First-principles data

crystal; symmetry; case; theory; result
CoAu2SnIn; P3m1; spins alternating (10-10) planes; DFT (PBEsol); net magnetization 0.00 μB/atom
Bi2RuFeO6; P4/mmm, #123; at 20 GPa; r2SCAN meta-GGA; cell volume per atom 11.1 Å^3/atom